Within r2SCAN+rVV10, the reaction O-Ni(acac)* + H2 → O-NiH* + Hacac (co-reactant's ligand exchange; following O-H* + Ni(acac)2 → O-Ni(acac)* + Hacac; the grafted Ni is bonded to one O and one OH of the surface) on hydroxylated α-cristobalite SiO₂(101) with 4.9 single silanols per nm² (surface cell area 1.63 nm²) is found to have a zero-point vibrational contribution to the activation energy out of the adsorbed precursor state of 0.03 eV, a ΔZPE of the transition state relative to the separated reactants of 0.10 eV, a change in the pre-reaction adsorption energy on including ZPE of 0.07 eV and a change in the reaction energy on including ZPE, for separated reactants going to separated products of 0.11 eV.

Within r2SCAN+rVV10, the etch step (*Ge)(*GeH)2GeF + HCl(g) → (*GeH)2GeClF + *GeH (HCl breaking the Ge-Ge back bond) on (110)-oriented germanium in which every top surface atom carries one H atom (1.36 nm² supercell) is found to have a barrier ZPE correction (referenced to the adsorbed initial state) of -0.06 eV, a ZPE(TS) − ZPE(separated reactants) of -0.02 eV, a ZPE(adsorbed reactant state) − ZPE(separated reactants) of 0.04 eV and a ΔZPE of reaction, from isolated reactants to product of 0.04 eV.

The reaction SiCl3* → SiCl2* + Cl* (decomposition of an adsorbed fragment; the group's Cl moves to a surface Si atom that is two bonds from its site, and its Si atom bonds to a surface Si atom that is bonded to its site) at two neighbouring rebonded atoms at a step's foot (Si-SiCl3 and Si-Cl) on otherwise clean Si(001)-2×1 with rebonded SB steps (4.73 nm² cell) was studied in r2SCAN+rVV10 (remark: a bare dimer is flat rather than buckled in some state; its electronic state is in doubt; the steps were kept buckled, though a level form with spins is lower in some methods), where its zero-point correction to the activation barrier equals -0.02 eV and its ZPE(final state) − ZPE(initial state) equals 0.01 eV.

Within r2SCAN+rVV10, the reaction O-AlBr2* + H2O → O-AlBr(OH)* + HBr (co-reactant's ligand exchange; following O-H* + AlBr3 → O-AlBr2* + HBr; the grafted Al is bonded to one O and two OH of the surface) on hydroxylated α-Al2O3(0001), with 15.3 bridging OH per nm² (1.37 nm² cell) (remark: the saddle may be that of another motion) is found to have a zero-point vibrational contribution to the activation energy out of the adsorbed precursor state of -0.11 eV and a ΔZPE of the transition state relative to the separated reactants of -0.02 eV.

The reaction Ga(CH3)2* + H* → GaCH3* + CH4(g) (elimination from an adsorbed fragment; the group's CH3 leaves with the other site's H) at the two atoms of one dimer (Ge-Ga(CH3)2 and Ge-H) on otherwise H-terminated Si(001)-(2×1) (2.36 nm² surface cell) was studied in r2SCAN+rVV10, where its zero-point correction to the activation barrier equals -0.03 eV and its zero-point energy correction to ΔE, products separated equals 0.05 eV.

The etch step (*N)2SiF2 + Cl(g) → (*N)SiClF2 + *N• (Cl• breaking the Si-N back bond, from the Si side; once the site has reacted with 1 HF; the site also has a dative bond to *NH2) on β-Si3N4(0001) with 6.0 F and 6.0 NH per nm² (1.50 nm² cell) was studied in r2SCAN+rVV10 (remark: the gas has taken charge in one state, which semilocal DFT tends to put too low; the saddle covers only a later part of the step; the saddle may be that of another motion), where its ZPE correction to Ea (from the adsorbed state) equals -0.01 eV.

The reaction O-H* + AlHMe2 → O-AlMe2* + H2 (first ligand exchange) on monoclinic HfO₂(-111) hydroxylated to 2.3 terminal OH/nm² and 2.3 bridging OH/nm² (1.31 nm² surface cell) was studied in r2SCAN+rVV10, where its ZPVE correction to ΔE‡ referenced to the adsorbed reactants equals -0.12 eV, its zero-point energy of the transition state relative to that of the isolated reactants equals 0.01 eV, its vibrational zero-point contribution to the adsorption energy ΔE_ads in the pre-reaction complex equals 0.12 eV and its reaction zero-point energy change ΔZPE (infinitely separated reactants to infinitely separated products) equals -0.10 eV.